r2SCAN predicts that N3Sc2Y (space group No. 12) has a magnetic moment of 0.0 μB per atom.

r2SCAN gives GeNiPr (space group No. 62) (remark: 4f moments left out) a magnetic moment of 0.0 μB per atom.

r2SCAN predicts that LaNbN2 (space group P4/nmm) has a magnetic moment of 0.0 μB per atom.

r2SCAN gives Bi2Ca3Ge3O12 (space group No. 230) a magnetic moment of 0.0 μB per atom.

r2SCAN predicts that Cu3LaSi2 (space group No. 12) has a magnetic moment of 0.0 μB per atom.

r2SCAN+U gives Ag4Mn3O8 (space group R32) a magnetic moment of 0.6 μB per atom.

r2SCAN gives N36NiW17Zn18 (space group No. 156) a magnetic moment of 0.0 μB per atom.

r2SCAN gives Au2InRh (space group No. 99) a magnetic moment of 0.0 μB per atom.

r2SCAN+rVV10 predicts that L12 AgPt3 (space group No. 221) has a magnetic moment of 0.0 μB per atom.

r2SCAN predicts that Ni2Si2Tb (space group No. 139) (remark: 4f moments left out) has a magnetic moment of 0.0 μB per atom.

r2SCAN+rVV10 predicts that NaPt2Te3 (space group No. 164) has a magnetic moment of 0.0 μB per atom.

r2SCAN gives Ba16CrGe16Si15 (space group No. 146) (remark: the magnetic order is undecided) a magnetic moment of 0.1 μB per atom.

r2SCAN predicts that orthorhombic K3S4Sb has a magnetic moment of 0.0 μB per atom.

r2SCANh gives CO32Si7Zn16 (space group No. 8) a magnetic moment of 0.0 μB per atom.

r2SCAN predicts that Ga4Sr (space group No. 139) has a magnetic moment of 0.0 μB per atom.

r2SCAN predicts that LaN5Si3 (space group No. 19) has a magnetic moment of 0.0 μB per atom.

r2SCAN+rVV10 gives Ba3InSe4Cl (space group I4/mcm) a magnetic moment of 0.0 μB per atom.

r2SCAN predicts that HfZr2Ni (space group Cmcm) has a magnetic moment of 0.0 μB per atom.

r2SCAN gives O9Pb3TiZr2 (space group No. 156) a magnetic moment of 0.0 μB per atom.

HSE06 predicts that Ba2LaO6Ta (space group No. 12) has a magnetic moment of 0.0 μB per atom.

r2SCANh predicts that Al7BiIn24N32 (space group No. 1) has a magnetic moment of 0.0 μB per atom.

r2SCAN gives Pt2SiTm (space group No. 62) (remark: 4f moments left out) a magnetic moment of 0.0 μB per atom.

r2SCAN predicts that La2Ni4Sn3Ge (space group P-4m2) has a magnetic moment of 0.0 μB per atom.

r2SCAN+rVV10 predicts that AgInTe8Zn6 (space group No. 111) has a magnetic moment of 0.0 μB per atom.

r2SCAN predicts that BaMn2O11Ru4 (space group No. 15) has a magnetic moment of 0.1 μB per atom.

PBEsol gives La11Au12Bi16Sb (space group P-4) a magnetic moment of 0.0 μB per atom.

r2SCAN predicts that Sc2Si2Tc (space group No. 127) has a magnetic moment of 0.0 μB per atom.

r2SCAN gives CaGe2MnO6 (space group No. 15) a magnetic moment of 0.0 μB per atom.

r2SCAN+rVV10 gives In3Mg (space group No. 221) a magnetic moment of 0.0 μB per atom.

r2SCAN+rVV10 predicts that Al31Bi16CuSb16 (space group No. 5) has a magnetic moment of 0.0 μB per atom.

r2SCAN+rVV10 predicts that Cd5SeS4 (space group I-4m2) has a magnetic moment of 0.0 μB per atom.

r2SCAN predicts that NaO6TaW (space group No. 74) has a magnetic moment of 0.0 μB per atom.